amorphous In-Ga-Zn oxide (In:Ga:Zn = 1:1:4), O atom (bonded to 2 In and 2 Zn; 2.98 Å from the defect) at an O vacancy with one H 3.6 Å away (charge -1; as H on metal; the missing O was bonded to 2 In and 2 Zn; the metals nearest to the vacant site are In at 1.8 Å, In at 2.1 Å, Zn at 2.3 Å, Zn at 2.4 Å and In at 3.5 Å)
functional: HSE06 on r²SCAN geometries
remark: such values missed their lab check; a learned potential made the glass; it may ionize in a larger cell; metals trap two of the electrons, and in HSE06 such forms are almost never as stable as charge +1
quadrupole coupling C_Q of ¹⁷O: -1.83 MHz

amorphous indium gallium zinc oxide with an atomic ratio of In:Ga:Zn = 3:2:1, O atom (bonded to 4 In at 2.12 to 2.31 Å), quenched, defect-free, sample ID 7
functional: HSE06 on r²SCAN geometries
remark: such values missed their lab check; a learned potential made the glass
quadrupole coupling C_Q of ¹⁷O: -2.01 MHz

amorphous In-Ga-O with In:Ga = 3:1, O atom (bonded to 2 In and 2 Ga at 1.84 to 2.43 Å), quenched, defect-free, sample ID 7
functional: HSE06 on r²SCAN geometries
remark: such values missed their lab check; a learned potential made the glass
quadrupole coupling C_Q of ¹⁷O: -3.81 MHz

amorphous Ga-Zn oxide (Ga:Zn = 5:1), O atom (bonded to 1 Ga and 2 Zn; 3.56 Å from the defect) at an O vacancy holding one H (charge +1; as H on metal; the missing O was bonded to 3 Ga; nearest metals Ga at 1.8 Å, Ga at 2.3 Å, Ga at 3.1 Å, Zn at 3.1 Å and Ga at 3.5 Å)
functional: LAK on r²SCAN geometries
remark: such values missed their lab check; a learned potential made the glass; the sign means little, as η is near 1
quadrupole coupling C_Q of ¹⁷O: -4.68 MHz

amorphous indium gallium zinc oxide with an atomic ratio of In:Ga:Zn = 10:1:1, O atom (bonded to 4 In; 3.02 Å from the defect) at interstitial H (charge -1; as H on metal; nearest metals In at 1.7 Å, Zn at 2.2 Å, Ga at 3.0 Å, In at 3.1 Å and In at 3.5 Å)
functional: DFT-r2SCAN
remark: such values missed their lab check; a learned potential made the glass; usually not the lowest form at this charge; includes a lasting rearrangement of the glass
quadrupole coupling C_Q of ¹⁷O: -3.18 MHz
field-gradient asymmetry η: 0.11

amorphous In-Ga-O with In:Ga = 2:1, O atom (bonded to 2 In and 1 Ga at 1.83 to 2.33 Å), quenched, defect-free, sample ID 7
functional: DFT-r2SCAN
remark: such values missed their lab check; a learned potential made the glass
quadrupole coupling C_Q of ¹⁷O: -3.21 MHz
field-gradient asymmetry η: 0.68

amorphous indium gallium zinc oxide with an atomic ratio of In:Ga:Zn = 1:3:6, O atom (bonded to 1 In and 3 Zn; 3.87 Å from the defect) at interstitial H (charge +1; as a hydroxyl; nearest metals Zn at 2.3 Å, Zn at 2.4 Å, Zn at 2.5 Å, Zn at 2.6 Å and In at 2.8 Å)
functional: HSE06 on r²SCAN geometries
remark: such values missed their lab check; a learned potential made the glass; includes a lasting rearrangement of the glass; the sign means little, as η is near 1
quadrupole coupling C_Q of ¹⁷O: -1.94 MHz

amorphous In-Zn-O with In:Zn = 1:2, O atom (bonded to 2 In and 2 Zn at 2.07 to 2.17 Å), quenched, defect-free, sample ID 7
functional: DFT-r2SCAN
remark: such values missed their lab check; a learned potential made the glass
quadrupole coupling C_Q of ¹⁷O: 2.44 MHz
field-gradient asymmetry η: 0.64

am-InGaZnO4, O atom (bonded to 1 In, 2 Ga and 1 Zn; 2.81 Å from the defect) at an O vacancy holding one H (charge -1; as H on metal; the missing O was bonded to 1 In, 1 Ga and 1 Zn; nearest metals Ga at 1.7 Å, Zn at 1.7 Å, In at 2.4 Å, Ga at 2.6 Å and In at 2.9 Å)
functional: LAK on r²SCAN geometries
remark: such values missed their lab check; a learned potential made the glass; it may ionize in a larger cell; metals trap two of the electrons, and in HSE06 such forms are almost never as stable as charge +1; the sign means little, as η is near 1
quadrupole coupling C_Q of ¹⁷O: 3.11 MHz

amorphous In-Ga-O with In:Ga = 1:1, O atom (of a hydroxyl; neighbours Ga at 2.09 Å (which has 4 O), In at 2.40 Å (6 O), In at 2.40 Å (6 O); H at 0.973 Å; 0.97 Å from the defect) at interstitial H (charge -1; as a hydroxyl; nearest metals Ga at 2.6 Å, In at 2.6 Å, In at 2.6 Å, Ga at 3.1 Å and In at 3.2 Å)
functional: DFT-r2SCAN
remark: such values missed their lab check; a learned potential made the glass; it may ionize in a larger cell; metals trap two of the electrons, and in HSE06 such forms are almost never as stable as charge +1; includes a lasting rearrangement of the glass
quadrupole coupling C_Q of ¹⁷O: -6.14 MHz
field-gradient asymmetry η: 0.15

amorphous indium gallium zinc oxide with an atomic ratio of In:Ga:Zn = 1:4:1, O atom (bonded to 1 Ga and 2 Zn; 3.91 Å from the defect) at an O vacancy (charge 0; the missing O was bonded to 2 Ga and 1 Zn; nearest metals Ga at 1.5 Å, Ga at 1.6 Å, Zn at 2.2 Å, Zn at 3.6 Å and Zn at 3.6 Å)
functional: HSE06 on r²SCAN geometries
remark: such values missed their lab check; a learned potential made the glass
quadrupole coupling C_Q of ¹⁷O: 3.31 MHz

amorphous In-Ga oxide (In:Ga = 1:2), O atom (bonded to 2 In and 1 Ga; 3.18 Å from the defect) at an O vacancy holding one H (charge +1; as H on metal; the missing O was bonded to 1 In and 2 Ga; nearest metals Ga at 1.7 Å, In at 2.2 Å, Ga at 2.4 Å, In at 3.2 Å and Ga at 3.6 Å)
functional: HSE06 on r²SCAN geometries
remark: such values missed their lab check; a learned potential made the glass
quadrupole coupling C_Q of ¹⁷O: 5.55 MHz